Calculated properties

Compound	Symmetry	Case	Theory	Remark	Electron effective mass m* [m_0]
orthorhombic zinc metavanadate (ZnV2O6)	Amm2	-	PBEsol	-	1.55
tetragonal Zn5S2SeTe2	I-4m2	-	PBEsol	-	0.11
orthorhombic BaSrAl4S8	C222	-	r2SCAN	-	0.71
cubic La3LuAl4O12	Im-3m	-	HISS	-	0.44
monoclinic NaAgCd2In2S6	Pm	-	r2SCAN	-	0.18
BiAl2BO6	C2	-	LDA	-	0.88
triclinic Li4SnPbI8	P-1	-	PBEsol	-	0.28
monoclinic SnPtO4	C2/m	2D sheet, 1-layer	OFR2	-	0.64
CaBiSbO4	C2/m	-	mBJ	-	0.85
monoclinic CaPb2SnS4	P2/m	-	r2SCAN	doubtful	0.14
CsKSc2Te4	C2/m	-	PBEsol	doubtful	0.61
rhombohedral Sn2LaBi3Pb2O12	R3	-	PBEsol	-	1.11
monoclinic Al5InGa2P2As6	Cm	-	PBEsol	-	0.10
orthorhombic KNa2P	Pmmn	-	r2SCAN	-	0.15
monoclinic Zr8PdPt7Sn2Ge2Si4	Cm	-	PBEsol	-	0.97
monoclinic WMoS3Se	C2/m	2D sheet, 3-layer slab	r²SCAN+D3(BJ)	-	0.48